First-principles data

At the DFT (r2SCAN) level, Sc5BiSe4 (space group Immm, orthorhombic) shows a formation energy of -1.59 eV per atom.